Calculated properties

compound  space group  system  method  result
Hf2Co11  R-3m  -  a learned potential, on a structure that the potential relaxed and DFT didn't  volume by a learned potential, on a structure that it relaxed and DFT didn't 12.55 Å³ per atom; formation energy by a learned potential, on a structure that it relaxed and DFT didn't -0.042 eV per atom; energy above rivals by a learned potential, on a structure that it relaxed and DFT didn't 137 meV per atom
Ga4SiTe4  I-4  -  HSEsol  calculated least direct gap 1.99 eV; calculated band gap with spin-orbit coupling 1.37 eV; density 5.38 g/cm³; energy above competing phases 38 meV/atom
Cs3Bi2V2O8(AsO4)  C2/c  (010) surface plane  DFT-PBEsol  ionization potential 4.98 eV
CoTi4I3  Amm2  -  DFT-r2SCAN  volume 28.4 Å³ per atom